Computed values

gas-phase reaction Hf(nBu)Cl3 → HfHCl3 + C4H8, C4H8: 1-butene | transition-state theory on r2SCAN-D4//PBE0-D3(BJ) (remark: not checked against measurements; the saddle lies below the separated products) | log10 of the high-pressure rate constant in s⁻¹ (200 °C): -0.1 | log10 of the high-pressure rate constant in s⁻¹ (300 °C): 2.2 | log10 of the high-pressure rate constant in s⁻¹ (400 °C): 3.8
C (Fd-3m), (110) cleavage, interlayer spacing 1.26 Å at the cleavage plane | HSE06 on r2SCAN geometries (remark: not checked against measurements) | relaxed work of separation (both faces together, in the 1×1 cell): 11.87 J/m²